F-43m AlAs(110) on F-43m GaAs(110) by r2SCAN+rVV10 -> separation work 1.84 J/m², shortest nearest-neighbour distance across the interface 2.45 Å, dipole-induced potential shift at the interface -0.0979 eV
TiCoSb(110) [F-43m] on GeTe(110) [Fm-3m] by r2SCAN+rVV10 with HSE06 band edges -> Ev(TiCoSb) - Ev(GeTe) -0.820 eV, Ec(TiCoSb) - Ec(GeTe) 0.299 eV